the gas-phase reaction LaCl2(NEtMe) → LaCl2 + NEtMe was studied in ωB97M(2)//PBE0-D3(BJ) (remark: not checked against measurements), where its bond dissociation enthalpy, ΔH_298 equals 369.9 kJ mol⁻¹.
Within DFT-HSE06, a Br interstitial (Br$_{\mathrm{i}}$) in monoclinic hafnium oxide (P2$_1$/c, #14) (in the most stable geometry along its diffusion pathway) (remark: a rival form or path lies close; not checked against measurements) is found to have a lowest principal value of the defect elastic dipole, q = +1, Fermi energy at the valence-band maximum (expansion positive) of 9.9 eV, a middle eigenvalue of the elastic dipole tensor, charge state +1, E$_F$ at the valence band maximum (positive for lattice expansion) of 20.7 eV and a maximum eigenvalue of the elastic dipole tensor P$_{ij}$ for q = +1 and E$_F$ = E$_{VBM}$ (positive = expansive) of 38.0 eV.
an uncharged 180° domain wall in an NbOI2-type monolayer of NbOCl2 (started within a pair of chains, two walls per 4 cells) was studied in DFT (LDA) (remark: not checked against measurements; the wall may be at a saddle, and functionals differ widely), where its σ$_{DW}$ (negative if stripe domains are more stable) equals 0.35 meV/Å, its wall width (from the steepest gradient between rows) equals 3.4 Å and its ratio of the peak polar displacement between domain walls to that of the monodomain layer equals 0.98.
Within DFT-r2SCAN, polar o-ZrO$_2$ (Pca21) with 12.5% La on the cation sublattice in adjacent-site clusters and 3.12% compensating vacancies on the O sublattice (relaxed lattice, Zr$_{28}$La$_4$O$_{62}$ simulation cell) (remark: not checked against measurements; the polar phase is strongly distorted; uncertain, as one strain is very soft) is found to have a Hill average of the bulk modulus, K$_H$ of 131 GPa and a Hill shear modulus, G$_H$ of 42 GPa.
An O atom (bonded to 2 In and 1 Ga; 3.46 Å from the defect) at an O vacancy holding two H (charge +2; as one H on metal and a hydroxyl; the missing O was bonded to 3 In and 1 Ga; nearest metals In at 2.1 Å, Ga at 2.1 Å, In at 2.4 Å, In at 2.6 Å and In at 3.3 Å) in amorphous In-Ga oxide (In:Ga = 2:1) was studied in LAK on r2SCAN geometries (remark: such values missed their lab check; a learned potential made the glass), where its NQCC C_Q for ¹⁷O equals 4.10 MHz.
Ru(C$_2$H$_4$)F$_4$/Ru(0001) was studied in rev-vdW-DF2 (remark: some starts fell apart, so it may be short-lived), where its shortest ruthenium-ruthenium bond from adsorbate to surface equals 2.63 Å, its shortest F–Ru bond length between adsorbate and surface equals 2.08 Å, its longest Ru-C bond length in the adsorbate equals 2.19 Å, its intra-adsorbate C–C bond length equals 1.40 Å and its longest Ru-F bond length in the adsorbate equals 2.07 Å.
Si at the Ir(111)/α-quartz SiO$_2$(0001) coincidence interface with O-terminated SiO$_2$ (interfacial solute density of one atom per 0.83 nm², 13:4 surface cells in coincidence at 13.9°, SiO$_2$ side strained by -0.4% and -0.4%) was studied in RPBE (remark: not checked against measurements; an idealized interface, with no sites tried inside the SiO2; the partner has distorted; a lower, rearranged form isn't counted), where its segregation energy at the most stable site, relative to a substitutional site in bulk Ir (negative = favorable segregation) equals -2.73 eV.
Within DFT-PBEsol, PtSn4-type Sn$_4$Ir (relaxed using the r2SCAN functional, c the shortest axis and b the longest) is found to have an average carrier speed at the Fermi level of 7.20 ×10⁵ m/s.
H2O adsorbed on a full inhibitor layer of butylphosphonic acid (bound by BuPO3H2 + OH* → PC4H10O3* + H2O; 0.7 per nm²) on methyl-terminated amorphous SiO$_2$ with residual OH (2.8 Si-CH$_3$ and 1.4 OH per nm²), a model of SiOCH (in-plane cell area 1.45 nm², pressure of the gas 10 Pa) was studied in transition-state theory on rev-vdW-DF2//r2SCAN+rVV10 (remark: r2SCAN+rVV10 missed its lab check on layers' densities and losses; one patch of a glass that a learned potential made; the slab may have a lower form), where its log10 of the equilibrium fractional coverage of the molecular (non-dissociated) precursor state at 250 °C, ignoring its reactions equals -6.9.
Within transition-state theory on optB88-vdW//r2SCAN+rVV10, the reaction SiH(NMe2)3 → SiH(NMe2)2* + NMe2* (SiH(NMe2)3 = tris(dimethylamino)silane) on pristine W(110) (in-plane cell area 1.13 nm², pressure of the gas 10 Pa) (remark: r2SCAN+rVV10 missed its lab check on sticking probabilities; with estimated vibrations) is found to have a log10(net TOF / s⁻¹) at 150 °C, without competing reactions of 4.3, a log10(net TOF / s⁻¹) at 250 °C, without competing reactions of 4.3, a log10(net TOF / s⁻¹) at 350 °C, without competing reactions of 4.2 and a log10(net TOF / s⁻¹) at 450 °C, without competing reactions of 2.7.
Within DFT-r2SCAN, SnNi$_3$ (Pmmn, #59) (DFT-r2SCAN optimised structure, a$_0$ < c$_0$ < b$_0$) is found to have a specific Sharvin conductance, (001) plane of 0.754 ×10¹⁵ S/m², a specific Sharvin conductance, (100) plane of 0.772 ×10¹⁵ S/m², a specific Sharvin conductance, (010) plane of 0.673 ×10¹⁵ S/m², a specific Sharvin conductance, (110) plane of 0.761 ×10¹⁵ S/m², a specific Sharvin conductance, (101) plane of 0.811 ×10¹⁵ S/m² and a specific Sharvin conductance, (011) plane of 0.700 ×10¹⁵ S/m².
Within ωB97M-V/SMD//B3LYP-D4, the second transition state in the aqueous cleavage of the Si-Cl bond of Si(OH)3-Cl by F⁻ (3 further explicit waters, etchant at 1 mol/L, associative path; at this point: Si-Cl breaks) is found to have a Wiberg bond index of the Si–Cl bond to the leaving group of 0.36, a q$_{IAO}$(central Si) of 1.87 e and an IAO charge on the leaving Cl of -0.71 e.
Within r2SCAN molecular dynamics, a recoiling Mg atom in MgO (Fm-3m) (bonded to 6 O, 184-atom cell at 0 K, kicked about 3° off [100], 3° from pointing at a bonded neighbour, on a line that passes 0.1 Å from the O atom 2.1 Å ahead, one trajectory after a recoil of 117 eV) is found to have a primary knock-on atom (PKA) kinetic energy E$_k$ at a simulation time of 384.12 fs of 0.56 eV.
the gas-phase reaction NCl3 → NCl2 + Cl was studied in PBE0-D3(BJ) (remark: not checked against measurements), where its bond dissociation enthalpy, ΔH_298 equals 135.3 kJ mol⁻¹ and its entropy change of the reaction at 298 K and 1 bar equals 141 J/(mol K).
the dissociation of adsorbed SiCl$_2$F into adsorbed SiCl$_2$ and adsorbed F on the Ru/Si-terminated (110) surface of CsCl-type RuSi was studied in optB88-vdW//rev-vdW-DF2 (remark: not checked against measurements), where its surface reaction energy ΔE, each adsorbate in its own cell equals 0.62 eV.
Interstitial S in MoSi2 (I4/mmm) was studied in DFT-PBEsol (remark: not checked against measurements; a host atom left its site as it relaxed; may not be converged with the cell's size), where its relative formation energy of S (most stable site = 0) under extreme Mo-rich conditions, at which a native defect forms at no energy cost equals 6.47 eV, its relative formation energy of S (most stable site = 0) under extreme Si-rich conditions, at which a native defect forms at no energy cost equals 4.69 eV and its defect formation energy relative to the lowest-energy S site, with chemical potentials halfway between their extremes equals 5.04 eV.
polar orthorhombic (Pca21) Hf$_{0.5}$Zr$_{0.5}$O$_2$ with Ce on 9.38% of the cation sites (σ = 0, Zr$_{15}$Hf$_{14}$Ce$_3$O$_{64}$ SQS (one configuration), monodomain, direction 1 = longest axis, direction 3 = +P defined from the fluorite structure) was studied in DFT-HSE06 (remark: not checked against measurements), where its piezoelectric charge coefficient (d33) equals -1.9 pm/V, its piezoelectric charge coefficient (d31) equals -4.2 pm/V, its piezoelectric charge coefficient (d32) equals -1.8 pm/V, its piezoelectric charge coefficient (d15) equals -3.7 pm/V, its piezoelectric charge coefficient (d24) equals 6.7 pm/V and its d$_{33}$,f of a substrate-clamped film along the c axis equals -3.63 pm/V.
A Ga atom (bonded to 4 O at 1.79 to 1.94 Å) (the higher in coupling of 2 such) in Ga-Zn-O in the amorphous phase (Ga:Zn at. ratio 1:5) (defect-free, melt-quenched sample 2) was studied in DFT-r2SCAN (remark: such values missed their lab check; a learned potential made the glass; the sign means little, as η is near 1), where its ⁷¹Ga quadrupolar coupling constant C_Q equals -19.8 MHz and its electric field gradient asymmetry parameter equals 0.92.
A Zn atom (bonded to 5 O at 1.94 to 2.30 Å) in amorphous mixed oxide of indium, gallium and zinc in the atomic proportions 10:1:1 (defect-free, melt-quenched sample 3) was studied in HSE06 on r2SCAN geometries (remark: such values missed their lab check; a learned potential made the glass), where its nuclear quadrupole coupling constant C_Q of ⁶⁷Zn equals 17.9 MHz.
Within r2SCAN-D4//PBE0-D3(BJ), the gas-phase reaction SiH3(NHEt) → SiH4 + HN=CHMe (remark: not checked against measurements) is found to have a reaction enthalpy at 298 K of 130.7 kJ mol⁻¹.
The reaction Si-O + HF → Si-F + H-O of one molecule with one Si-O bond in amorphous organosilicate dielectric (SiCOH) containing one -CH3 group per silicon atom (simulated as Si$_{22}$C$_{22}$O$_{33}$H$_{66}$) (3 typical bonds, averaged) was studied in r2SCAN on r2SCAN+rVV10 geometries (remark: the same calculation in r2SCAN+rVV10 missed its lab check on reaction energies; the glass is a bond-switching model), where its energy change on reaction, starting from the free gas and the gas-free glass (negative when favoured) equals -0.30 eV.
An Os interstitial (Os$_{\mathrm{i}}$) in silicon (charge -1, spin 1/2, about D2d symmetry, nucleus: Si with 4 Si at 2.30 to 2.39 Å and 1 Os at 2.46 Å, 2.46 Å from the atom with the most spin, mean of 4 alike) was studied in DD-PBE0 on HSE06 geometries (remark: the isotropic part lacks core polarization), where its isotropic hyperfine constant a(²⁹Si) equals -8.87 MHz and its ²⁹Si anisotropic hyperfine parameter b (with A∥ = a + 2b) equals -9.48 MHz.
near-interface regular Zn–O bond, a-HfO$_2$ on a-In$_3$GaZn$_2$O$_8$ (0.9 Å into the amorphous HfO2 from interface 1, total charge 0, reaction: among the atoms of Zn-O + HF, a step that breaks O-H and Hf-O and forms Zn-O, O-Hf and O-H) was studied in HISS + transition-state theory with a kT/h prefactor (remark: one path at one site in one model; a more direct path may be much lower; more than one step, with one saddle converged; not checked against measurements), where its log10 of the ZPE-corrected forward rate constant in s⁻¹ at 125 °C equals -2.1, its log10 of the ZPE-corrected forward rate constant in s⁻¹ at 400 °C equals 4.3, its zero-point-corrected log10 of the reverse reaction rate in s⁻¹ at 125 °C equals -10.0 and its zero-point-corrected log10 of the reverse reaction rate in s⁻¹ at 400 °C equals -0.4.
the second transition state in the aqueous cleavage of the Si-N bond of Si(NH2)2F-NHSiH3 (a cluster model of silicon nitride) by H2SO4 (3 further explicit waters, etchant at 1 mol/L, its parts already together, associative path; at this point: H transfer) was studied in B3LYP-D4/C-PCM, where its Si(central)–N(leaving) bond length equals 1.701 Å and its abs(ν$_{imag}$) equals 742 cm⁻¹.